DFT results

The Al vacancy at the As core of the 90° Shockley partial in AlAs (F-43m) (Burgers vector 1/6⟨112⟩, line along ⟨110⟩, glide plane (111), core structure: glide set, with the double-period reconstruction, one defect per 16.1 Å of line) was studied in r²SCAN, where its distance from the dislocation core center to the most stable site, q = -3 equals 0.8 Å and its excess Voronoi volume of its most stable site in the clean dislocation core, for charge state -3 equals 2.6 %.